DFT results

Formula	Symmetry	Theory	Volume [Å³/atom]
Cu3Al	P4/mmm	SevenNet-l3i5 (machine-learned potential)	12.5